Relaxed structures from a DFT study of Y on Co's site at the basal ⟨a⟩ edge dislocation in Co (P63/mmc)

They can include metastable forms and reference structures, such as a clean host or a free molecule. Learned potentials proposed many of the starting structures, and made any amorphous part.

The defect in the dipole's cell (Co743Y, net moment 1230.7 μB), relaxed in RPBE with the first 506 atoms held:
744
Lattice="39.1538 0 0 0.0682 24.4975 2.1788 0 0 8.7151" pbc="T T T"
Co 9.427 5.296 0.511
Co 12.111 5.293 0.528
Co 4.012 5.225 0.642
Co 6.728 5.303 0.561
Co 14.832 5.261 0.603
Co 38.115 0.956 0.746
Co 1.569 1.085 0.725
Co 17.309 1.12 0.718
Co 4.181 1.202 0.7
Co 14.694 1.227 0.691
Co 6.795 1.272 0.68
Co 9.428 1.291 0.673
Co 12.07 1.279 0.676
Co 25.227 4.828 0.71
Co 27.77 4.785 0.712
Co 30.311 4.782 0.713
Co 32.853 4.818 0.712
Co 22.678 4.904 0.705
Co 35.397 4.888 0.71
Co 20.113 5.01 0.694
Co 37.952 4.985 0.704
Co 1.378 5.101 0.686
Co 17.511 5.135 0.667
Co 35.516 0.841 0.763
Co 5.88 9.446 0.857
Co 10.704 9.447 0.927
Co 8.297 9.457 0.914
Co 13.114 9.45 0.887
Co 8.098 3.301 1.234
Co 10.758 3.294 1.22
Co 2.815 3.167 1.345
Co 16.056 3.208 1.316
Co 5.452 3.277 1.287
Co 13.414 3.287 1.257
Co 34.178 2.823 1.438
Co 36.756 2.914 1.421
Co 0.197 3.033 1.391
Co 18.688 3.068 1.37
Co 26.546 6.84 1.409
Co 29.05 6.818 1.407
Co 31.555 6.834 1.409
Co 24.046 6.899 1.417
Co 34.058 6.886 1.416
Co 21.556 6.989 1.432
Co 36.555 6.968 1.428
Co 39.034 7.077 1.449
Co 33.972 10.98 1.388
Co 36.426 11.074 1.426
Co 36.335 15.195 1.408
Co 19.091 7.109 1.463
Co 2.326 7.209 1.496
Co 16.668 7.256 1.538
Co 19.27 11.233 1.478
Co 38.873 11.199 1.466
Co 2.159 11.333 1.507
Co 16.831 11.371 1.524
Co 38.774 15.333 1.453
Co 2.073 15.455 1.482
Co 4.541 15.55 1.504
Co 16.923 15.485 1.489
Co 7.018 15.61 1.521
Co 9.498 15.634 1.53
Co 11.977 15.621 1.527
Co 14.454 15.571 1.511
Co 4.726 7.351 1.606
Co 4.603 11.448 1.552
Co 7.053 11.51 1.598
Co 9.497 11.519 1.625
Co 11.937 11.513 1.614
Co 14.385 11.471 1.573
Co 7.105 7.394 1.748
Co 14.284 7.38 1.679
Co 9.499 7.357 1.81
Co 11.901 7.366 1.789
Co 8.084 5.301 2.708
Co 10.768 5.293 2.689
Co 13.466 5.29 2.739
Co 2.685 5.163 2.847
Co 16.184 5.202 2.819
Co 5.364 5.279 2.782
Co 24.104 8.946 2.848
Co 26.58 8.887 2.831
Co 29.059 8.865 2.824
Co 31.539 8.88 2.83
Co 34.017 8.931 2.846
Co 36.408 13.135 2.837
Co 36.248 17.255 2.838
Co 36.815 0.895 2.934
Co 0.264 1.021 2.915
Co 2.875 1.147 2.892
Co 5.487 1.244 2.867
Co 16.001 1.18 2.883
Co 8.109 1.286 2.854
Co 10.75 1.288 2.852
Co 13.384 1.26 2.861
Co 26.499 4.802 2.89
Co 29.041 4.779 2.891
Co 31.582 4.795 2.891
Co 34.124 4.849 2.89
Co 23.953 4.862 2.887
Co 36.673 4.933 2.886
Co 0.084 5.042 2.875
Co 21.398 4.954 2.88
Co 18.818 5.07 2.862
Co 21.639 9.041 2.872
Co 36.488 9.019 2.867
Co 38.945 9.135 2.894
Co 19.189 9.169 2.905
Co 2.234 9.27 2.934
Co 38.848 13.268 2.879
Co 2.138 13.397 2.919
Co 16.854 13.429 2.932
Co 38.682 17.392 2.898
Co 2 17.507 2.923
Co 4.494 17.596 2.936
Co 14.507 17.618 2.94
Co 6.996 17.656 2.944
Co 9.501 17.681 2.947
Co 12.005 17.668 2.946
Co 1.774 21.559 2.94
Co 4.356 21.657 2.92
Co 6.929 21.723 2.91
Co 12.077 21.736 2.91
Co 14.652 21.68 2.919
Co 9.502 21.751 2.907
Co 16.754 9.315 2.956
Co 4.665 9.403 2.997
Co 14.325 9.43 3.032
Co 4.591 13.5 2.958
Co 14.402 13.522 2.971
Co 7.047 13.562 2.987
Co 9.499 13.581 2.998
Co 11.949 13.57 2.994
Co 38.328 21.434 2.974
Co 9.501 9.449 3.107
Co 7.091 9.462 3.068
Co 11.908 9.45 3.091
Co 6.774 3.299 3.437
Co 9.428 3.297 3.399
Co 12.088 3.293 3.412
Co 1.503 3.099 3.549
Co 17.375 3.14 3.523
Co 4.133 3.23 3.496
Co 14.736 3.26 3.465
Co 32.892 2.789 3.622
Co 35.466 2.864 3.609
Co 19.995 3.001 3.57
Co 38.051 2.971 3.586
Co 27.798 6.824 3.586
Co 30.302 6.821 3.586
Co 22.799 6.94 3.602
Co 25.295 6.865 3.591
Co 32.807 6.855 3.591
Co 35.308 6.923 3.6
Co 20.319 7.046 3.622
Co 37.798 7.02 3.615
Co 1.109 7.141 3.646
Co 32.744 10.949 3.552
Co 35.2 11.022 3.585
Co 37.65 11.134 3.625
Co 37.553 15.265 3.612
Co 0.845 15.397 3.647
Co 3.142 19.59 3.646
Co 15.861 19.616 3.647
Co 5.689 19.667 3.643
Co 8.231 19.712 3.642
Co 10.772 19.718 3.642
Co 13.314 19.685 3.644
Co 36.955 23.383 3.635
Co 0.411 23.512 3.613
Co 3.012 23.633 3.595
Co 5.606 23.722 3.579
Co 13.402 23.739 3.573
Co 15.998 23.662 3.589
Co 8.2 23.768 3.565
Co 10.802 23.773 3.561
Co 17.873 7.18 3.671
Co 3.531 7.281 3.721
Co 0.939 11.266 3.665
Co 18.051 11.304 3.68
Co 3.38 11.396 3.708
Co 15.61 11.429 3.727
Co 3.305 15.506 3.672
Co 15.69 15.533 3.68
Co 5.779 15.585 3.692
Co 8.258 15.627 3.706
Co 10.738 15.632 3.709
Co 13.216 15.601 3.699
Co 37.147 19.369 3.677
Co 0.583 19.487 3.654
Co 15.473 7.331 3.782
Co 5.828 11.487 3.755
Co 8.277 11.519 3.794
Co 10.717 11.517 3.803
Co 13.16 11.499 3.775
Co 5.916 7.396 3.861
Co 13.095 7.382 3.925
Co 8.299 7.373 3.97
Co 10.701 7.354 3.988
Co 6.728 5.302 4.919
Co 9.427 5.296 4.868
Co 12.111 5.294 4.886
Co 14.694 1.227 5.049
Co 6.795 1.272 5.037
Co 9.428 1.291 5.031
Co 12.07 1.279 5.034
Co 1.378 5.101 5.043
Co 17.511 5.135 5.024
Co 4.011 5.226 4.999
Co 14.831 5.261 4.96
Co 25.342 8.911 5.017
Co 27.82 8.871 5.004
Co 30.299 8.868 5.004
Co 32.779 8.901 5.016
Co 22.87 8.989 5.038
Co 35.254 8.971 5.035
Co 35.186 13.076 4.993
Co 37.628 13.2 5.037
Co 35.516 0.841 5.121
Co 38.115 0.956 5.104
Co 1.569 1.085 5.083
Co 17.309 1.12 5.075
Co 4.181 1.202 5.058
Co 25.227 4.828 5.067
Co 27.77 4.785 5.07
Co 30.311 4.782 5.07
Co 32.853 4.818 5.07
Co 22.678 4.904 5.063
Co 35.397 4.888 5.068
Co 20.113 5.01 5.052
Co 37.952 4.985 5.061
Co 20.412 9.102 5.065
Co 37.719 9.074 5.058
Co 1.014 9.201 5.09
Co 17.97 9.241 5.106
Co 3.45 9.34 5.14
Co 0.915 13.334 5.078
Co 18.077 13.368 5.088
Co 3.363 13.453 5.117
Co 15.628 13.481 5.131
Co 37.459 17.326 5.054
Co 0.76 17.452 5.092
Co 3.245 17.555 5.109
Co 5.744 17.63 5.119
Co 13.257 17.647 5.123
Co 15.755 17.58 5.113
Co 8.248 17.673 5.125
Co 10.753 17.679 5.126
Co 0.477 21.499 5.134
Co 3.067 21.612 5.108
Co 15.941 21.639 5.106
Co 5.642 21.695 5.093
Co 8.215 21.742 5.087
Co 10.789 21.749 5.087
Co 13.364 21.713 5.092
Co 5.88 9.446 5.214
Co 15.539 9.382 5.171
Co 13.114 9.45 5.245
Co 5.819 13.536 5.153
Co 8.274 13.576 5.174
Co 10.724 13.579 5.176
Co 13.175 13.552 5.164
Co 37.018 21.367 5.176
Co 10.704 9.447 5.285
Co 8.297 9.457 5.272
Co 5.452 3.278 5.645
Co 8.099 3.301 5.591
Co 10.759 3.294 5.577
Co 13.414 3.287 5.615
Co 0.197 3.033 5.748
Co 18.688 3.068 5.727
Co 2.815 3.167 5.703
Co 16.056 3.208 5.674
Co 33.972 10.98 5.746
Co 6.902 23.75 5.75
Co 9.5 23.775 5.739
Co 12.103 23.761 5.744
Co 34.178 2.823 5.795
Co 36.756 2.914 5.778
Co 26.546 6.84 5.767
Co 29.05 6.818 5.765
Co 31.555 6.834 5.767
Co 24.046 6.899 5.774
Co 34.058 6.886 5.774
Co 21.556 6.989 5.789
Co 36.555 6.968 5.786
Co 19.091 7.109 5.82
Co 39.034 7.077 5.806
Co 36.426 11.074 5.784
Co 19.27 11.233 5.835
Co 38.873 11.199 5.823
Co 36.335 15.195 5.766
Co 38.774 15.333 5.81
Co 2.073 15.455 5.839
Co 16.923 15.485 5.847
Co 38.447 19.429 5.842
Co 1.865 19.542 5.828
Co 4.416 19.633 5.823
Co 6.96 19.694 5.821
Co 9.501 19.72 5.82
Co 12.043 19.706 5.822
Co 14.587 19.655 5.824
Co 35.649 23.324 5.827
Co 38.261 23.447 5.803
Co 1.712 23.575 5.783
Co 17.298 23.608 5.777
Co 4.309 23.683 5.766
Co 14.7 23.706 5.76
Co 2.326 7.209 5.854
Co 16.668 7.256 5.895
Co 2.159 11.333 5.865
Co 4.603 11.448 5.91
Co 16.831 11.371 5.882
Co 14.385 11.471 5.93
Co 4.541 15.55 5.861
Co 7.018 15.61 5.879
Co 9.498 15.634 5.888
Co 11.977 15.621 5.884
Co 14.454 15.571 5.869
Co 4.726 7.352 5.964
Co 14.284 7.38 6.036
Co 7.053 11.51 5.956
Co 9.497 11.519 5.982
Co 11.937 11.513 5.972
Co 7.105 7.393 6.106
Co 11.901 7.366 6.147
Co 9.498 7.357 6.167
Co 10.768 5.293 7.047
Co 5.364 5.28 7.14
Co 8.084 5.301 7.065
Co 13.467 5.29 7.097
Co 2.875 1.147 7.249
Co 5.487 1.244 7.225
Co 16.001 1.18 7.24
Co 8.109 1.286 7.211
Co 10.75 1.288 7.21
Co 13.385 1.26 7.218
Co 26.499 4.802 7.247
Co 29.041 4.779 7.249
Co 31.582 4.795 7.249
Co 34.124 4.849 7.248
Co 23.953 4.862 7.244
Co 36.673 4.933 7.244
Co 0.084 5.042 7.233
Co 21.398 4.954 7.237
Co 18.818 5.07 7.22
Co 2.685 5.163 7.205
Co 16.184 5.202 7.176
Co 24.104 8.946 7.205
Co 26.58 8.887 7.188
Co 29.059 8.865 7.181
Co 31.539 8.88 7.188
Co 34.017 8.931 7.204
Co 21.639 9.041 7.229
Co 36.488 9.019 7.225
Co 36.408 13.135 7.194
Co 38.848 13.268 7.237
Co 36.248 17.255 7.195
Co 36.815 0.895 7.292
Co 0.264 1.021 7.273
Co 38.945 9.135 7.252
Co 19.189 9.169 7.262
Co 2.234 9.27 7.291
Co 16.754 9.314 7.314
Co 2.138 13.397 7.276
Co 16.854 13.429 7.289
Co 4.591 13.5 7.315
Co 14.402 13.522 7.328
Co 7.047 13.562 7.345
Co 38.682 17.392 7.256
Co 2 17.507 7.28
Co 4.494 17.596 7.293
Co 14.507 17.618 7.297
Co 6.996 17.656 7.302
Co 9.501 17.681 7.305
Co 12.005 17.668 7.304
Co 38.328 21.434 7.332
Co 1.774 21.558 7.298
Co 4.356 21.658 7.278
Co 6.929 21.723 7.268
Co 12.077 21.736 7.267
Co 14.652 21.68 7.276
Co 9.502 21.751 7.265
Co 4.665 9.403 7.354
Co 14.325 9.43 7.389
Co 7.091 9.461 7.426
Co 11.908 9.45 7.449
Co 9.499 13.581 7.356
Co 11.949 13.57 7.351
Co 9.501 9.449 7.464
Co 6.773 3.299 7.794
Co 9.428 3.296 7.756
Co 12.088 3.293 7.769
Co 14.736 3.26 7.823
Co 19.995 3.001 7.927
Co 38.051 2.971 7.944
Co 1.503 3.099 7.906
Co 17.375 3.14 7.881
Co 4.133 3.23 7.853
Co 27.798 6.824 7.944
Co 30.302 6.821 7.944
Co 25.295 6.865 7.948
Co 32.807 6.855 7.948
Co 32.744 10.949 7.909
Co 35.2 11.022 7.943
Co 5.605 23.722 7.937
Co 13.402 23.739 7.93
Co 15.998 23.662 7.947
Co 8.2 23.768 7.922
Co 10.802 23.773 7.919
Co 32.892 2.789 7.979
Co 35.466 2.864 7.967
Co 22.799 6.94 7.959
Co 35.308 6.923 7.958
Co 20.319 7.046 7.98
Co 37.798 7.02 7.973
Co 1.109 7.141 8.003
Co 17.873 7.18 8.028
Co 37.65 11.134 7.982
Co 0.939 11.266 8.022
Co 18.051 11.304 8.037
Co 37.553 15.265 7.969
Co 0.845 15.397 8.005
Co 3.305 15.506 8.03
Co 15.69 15.532 8.037
Co 5.779 15.585 8.049
Co 37.147 19.368 8.035
Co 0.583 19.487 8.012
Co 3.142 19.59 8.003
Co 15.861 19.616 8.005
Co 5.689 19.667 8
Co 8.231 19.712 7.999
Co 10.772 19.718 8
Co 13.314 19.685 8.001
Co 36.955 23.383 7.993
Co 0.411 23.512 7.971
Co 3.012 23.633 7.953
Co 3.531 7.281 8.078
Co 15.473 7.33 8.139
Co 3.38 11.396 8.066
Co 15.61 11.429 8.085
Co 5.828 11.487 8.112
Co 13.16 11.5 8.132
Co 8.258 15.627 8.063
Co 10.738 15.632 8.067
Co 13.216 15.601 8.056
Co 5.916 7.397 8.218
Co 8.276 11.519 8.152
Co 10.717 11.517 8.16
Co 8.298 7.372 8.327
Co 10.701 7.354 8.346
Co 13.095 7.382 8.282
Co 35.186 13.076 9.35
Co 25.342 8.911 9.374
Co 27.82 8.871 9.362
Co 30.299 8.868 9.361
Co 32.779 8.901 9.373
Co 22.87 8.989 9.395
Co 35.254 8.971 9.392
Co 20.412 9.102 9.423
Co 37.719 9.074 9.416
Co 1.014 9.201 9.448
Co 37.628 13.2 9.395
Co 0.915 13.334 9.435
Co 18.077 13.368 9.446
Co 37.459 17.326 9.411
Co 0.76 17.452 9.449
Co 5.642 21.695 9.45
Co 8.215 21.742 9.444
Co 10.789 21.749 9.444
Co 13.364 21.713 9.449
Co 17.97 9.241 9.464
Co 3.45 9.34 9.498
Co 15.539 9.382 9.529
Co 3.363 13.453 9.475
Co 5.819 13.536 9.511
Co 15.628 13.481 9.489
Co 8.274 13.576 9.531
Co 10.724 13.579 9.534
Co 13.175 13.551 9.521
Co 3.245 17.555 9.466
Co 5.744 17.63 9.477
Co 13.257 17.647 9.48
Co 15.755 17.58 9.471
Co 8.248 17.673 9.482
Co 10.753 17.679 9.484
Co 37.018 21.367 9.533
Co 0.477 21.499 9.492
Co 3.066 21.612 9.465
Co 15.941 21.639 9.463
Co 1.712 23.575 10.14
Co 17.298 23.608 10.134
Co 4.309 23.683 10.124
Co 6.902 23.75 10.108
Co 14.7 23.706 10.117
Co 9.5 23.776 10.097
Co 12.103 23.761 10.102
Co 38.447 19.429 10.2
Co 1.865 19.542 10.185
Co 4.416 19.632 10.18
Co 6.96 19.694 10.178
Co 9.501 19.72 10.178
Co 12.043 19.706 10.179
Co 14.587 19.655 10.181
Co 35.649 23.324 10.184
Co 38.261 23.447 10.16
Co 19.915 0.999 0.735
Co 27.73 0.717 0.784
Co 30.347 0.747 0.782
Co 25.126 0.764 0.768
Co 32.934 0.773 0.774
Co 22.516 0.885 0.75
Co 29.031 2.748 1.442
Co 23.883 2.838 1.426
Co 26.458 2.766 1.441
Co 31.609 2.774 1.445
Co 21.292 2.946 1.407
Co 26.614 10.922 1.365
Co 29.067 10.904 1.361
Co 31.518 10.925 1.367
Co 24.157 10.985 1.397
Co 21.708 11.098 1.438
Co 24.251 15.094 1.359
Co 33.908 15.075 1.355
Co 21.816 15.222 1.426
Co 19.377 15.364 1.461
Co 26.705 16.885 2.568
Co 31.46 17.082 2.623
Co 29.051 17.19 2.585
Co 29.078 12.952 2.737
Co 33.843 17.129 2.74
Co 24.329 17.15 2.748
Co 26.629 12.949 2.761
Co 24.168 13.03 2.799
Co 31.515 12.977 2.76
Co 33.964 13.029 2.796
Co 21.733 13.165 2.847
Co 23.825 0.833 2.946
Co 34.225 0.801 2.948
Co 21.224 0.929 2.926
Co 18.613 1.06 2.906
Co 19.297 13.301 2.888
Co 21.914 17.285 2.855
Co 19.471 17.422 2.9
Co 16.997 17.531 2.924
Co 19.797 21.478 2.946
Co 17.221 21.592 2.929
Co 26.427 0.731 2.954
Co 29.038 0.743 2.972
Co 31.635 0.746 2.961
Co 35.719 21.308 3.011
Co 22.379 21.359 2.982
Co 24.922 21.357 2.987
Co 30.501 21.215 3.09
Co 33.105 21.216 3.053
Co 27.933 21.324 3.063
Co 27.842 10.908 3.542
Co 30.293 10.91 3.541
Co 25.452 14.984 3.497
Co 27.882 14.979 3.465
Co 30.274 15.032 3.454
Co 32.694 15.035 3.502
Co 25.174 2.799 3.615
Co 27.742 2.753 3.623
Co 30.323 2.76 3.623
Co 22.589 2.892 3.596
Co 25.384 10.948 3.559
Co 22.93 11.036 3.596
Co 20.488 11.165 3.637
Co 35.12 15.133 3.562
Co 23.036 15.16 3.574
Co 20.599 15.297 3.623
Co 18.392 19.518 3.648
Co 21.185 23.433 3.621
Co 18.59 23.553 3.604
Co 18.152 15.426 3.654
Co 23.465 19.269 3.669
Co 34.54 19.25 3.721
Co 20.943 19.402 3.657
Co 26.451 23.18 3.651
Co 29.155 23.249 3.686
Co 31.763 23.239 3.676
Co 23.78 23.334 3.655
Co 34.358 23.284 3.659
Y 26.392 19.228 3.763
Co 29.325 19.208 3.848
Co 31.873 19.182 3.794
Co 27.915 17.026 4.789
Co 30.29 17.107 4.769
Co 27.851 12.945 4.929
Co 30.294 12.962 4.921
Co 25.461 16.928 4.893
Co 32.667 17.081 4.857
Co 25.402 12.978 4.964
Co 32.74 12.994 4.956
Co 22.949 13.085 4.998
Co 20.515 13.234 5.047
Co 23.123 17.233 4.992
Co 35.044 17.187 4.976
Co 30.339 0.731 5.142
Co 25.133 0.77 5.134
Co 32.932 0.767 5.131
Co 22.523 0.868 5.108
Co 19.917 0.994 5.093
Co 20.696 17.357 5.06
Co 18.237 17.481 5.092
Co 21.115 21.41 5.143
Co 18.513 21.534 5.114
Co 27.726 0.725 5.15
Co 23.799 21.22 5.195
Co 34.406 21.249 5.209
Co 29.088 21.177 5.29
Co 31.776 21.194 5.254
Co 26.442 21.32 5.433
Co 29.085 15.008 5.633
Co 26.613 10.924 5.728
Co 29.07 10.904 5.721
Co 31.519 10.925 5.725
Co 24.225 15.042 5.73
Co 26.675 14.988 5.667
Co 31.488 15.021 5.657
Co 33.909 15.072 5.713
Co 29.033 2.747 5.8
Co 23.882 2.838 5.783
Co 26.458 2.775 5.799
Co 31.608 2.77 5.801
Co 21.295 2.942 5.762
Co 24.154 10.987 5.757
Co 21.707 11.096 5.796
Co 21.814 15.23 5.779
Co 19.376 15.365 5.819
Co 22.246 19.34 5.847
Co 19.673 19.461 5.829
Co 17.125 19.569 5.826
Co 27.818 23.233 5.843
Co 33.054 23.246 5.846
Co 22.505 23.348 5.804
Co 25.102 23.267 5.831
Co 19.893 23.487 5.789
Co 33.194 19.202 5.939
Co 35.851 19.307 5.874
Co 30.443 23.21 5.851
Co 30.531 19.182 6.014
Co 24.885 19.155 6.066
Co 27.932 19.169 6.146
Co 26.679 17.144 6.93
Co 29.098 17.093 6.934
Co 31.48 17.09 6.983
Co 26.626 12.961 7.127
Co 29.071 12.959 7.102
Co 31.514 12.975 7.116
Co 24.29 17.075 7.129
Co 33.853 17.123 7.101
Co 24.177 13.031 7.168
Co 33.964 13.028 7.154
Co 21.733 13.159 7.201
Co 19.297 13.301 7.246
Co 21.904 17.288 7.213
Co 26.429 0.745 7.314
Co 29.039 0.726 7.325
Co 31.641 0.749 7.313
Co 23.82 0.821 7.297
Co 34.227 0.803 7.303
Co 21.216 0.934 7.277
Co 18.61 1.061 7.262
Co 19.468 17.422 7.258
Co 16.996 17.532 7.282
Co 22.415 21.342 7.33
Co 19.802 21.476 7.301
Co 17.221 21.592 7.286
Co 30.47 21.204 7.439
Co 33.102 21.214 7.407
Co 35.719 21.308 7.368
Co 25.068 21.189 7.484
Co 27.799 21.19 7.543
Co 27.874 15.026 7.803
Co 30.282 15.021 7.823
Co 25.385 10.947 7.916
Co 27.841 10.908 7.898
Co 30.293 10.914 7.901
Co 25.461 15.042 7.858
Co 32.696 15.036 7.861
Co 23.019 15.134 7.942
Co 35.123 15.13 7.921
Co 25.171 2.797 7.972
Co 27.745 2.752 7.98
Co 30.321 2.758 7.978
Co 22.589 2.89 7.952
Co 22.93 11.039 7.955
Co 20.487 11.164 7.995
Co 20.595 15.296 7.98
Co 18.151 15.426 8.013
Co 23.511 19.252 8.044
Co 20.945 19.403 8.011
Co 18.394 19.518 8.004
Co 26.453 23.198 8.004
Co 29.125 23.217 8.02
Co 31.752 23.227 8.029
Co 23.808 23.305 7.988
Co 34.355 23.282 8.016
Co 21.195 23.421 7.973
Co 18.592 23.551 7.961
Co 34.536 19.251 8.078
Co 26.41 19.208 8.166
Co 29.239 19.184 8.188
Co 31.863 19.19 8.156
Co 27.876 17.117 9.083
Co 30.275 17.107 9.134
Co 25.513 17.127 9.207
Co 32.659 17.09 9.214
Co 25.393 12.984 9.317
Co 27.861 12.955 9.281
Co 30.293 12.97 9.285
Co 32.739 12.994 9.313
Co 35.041 17.187 9.335
Co 22.952 13.093 9.366
Co 20.516 13.232 9.403
Co 23.114 17.204 9.353
Co 20.696 17.361 9.419
Co 18.236 17.48 9.45
Co 23.676 21.305 9.534
Co 21.091 21.418 9.492
Co 18.509 21.536 9.47
Co 29.191 21.219 9.633
Co 31.799 21.209 9.604
Co 34.41 21.251 9.565
Co 26.426 21.154 9.733
Co 26.668 14.961 9.974
Co 29.073 15.048 9.995
Co 31.486 15.022 10.014
Co 24.775 19.231 10.137
Co 19.89 23.491 10.147
Co 27.966 19.216 10.232
Co 22.216 19.34 10.202
Co 35.852 19.307 10.231
Co 19.666 19.462 10.186
Co 17.123 19.569 10.184
Co 27.787 23.216 10.17
Co 30.446 23.228 10.213
Co 25.127 23.266 10.153
Co 33.057 23.252 10.204
Co 22.494 23.37 10.167
Co 33.199 19.209 10.294
Co 30.55 19.2 10.357
